{"compound": "O vacancy with added H and OH near the interface of Si4O5N2 on Si(001)", "system": "depth in a-Si4O5N2 = 0.3 Å, relative to interface 1", "method": "HISS", "remark": "one site in one model; a lower structure may be missing; its depth differs with its charge; not checked against measurements", "passivation reaction energy (negative if exothermic) exchanging atoms with H2 molecules and O2 molecules (Fermi level at mid-gap of Si) [eV]": -4.49, "passivation reaction energy (negative if exothermic) from H2O (Fermi level at mid-gap of Si) [eV]": -1.73}
{"compound": "regular Si-Si bond with added H and OH near the interface of SiO2 on Si0.75Ge0.25(001) strained to Si", "system": "at a depth of 1.6 Å in the Si0.75Ge0.25 from interface 1", "method": "HSE06", "remark": "one site in one model; a lower structure may be missing; its depth differs with its charge; not checked against measurements", "passivation reaction energy (negative if exothermic) exchanging atoms with H2 molecules and O2 molecules (Fermi level at mid-gap of Si0.75Ge0.25) [eV]": -2.65, "passivation reaction energy (negative if exothermic) from H2O (Fermi level at mid-gap of Si0.75Ge0.25) [eV]": -0.03}